NiFe<sub>2</sub>C in Cc by r2SCAN meta-GGA → calculated bandgap energy 0.00 eV
AlZr<sub>2</sub>C MAX phase in P6<sub>3</sub>/mmc by DFT (PBEsol) → calculated bandgap energy 0.00 eV
GeSiN<sub>2</sub>O in Cm by PBE0@PBE → calculated bandgap energy 5.55 eV
(11-20)-oriented GaAlAsBi surface in R3m, 10.8 Å slab by DFT (PBE) → calculated bandgap energy 0.25 eV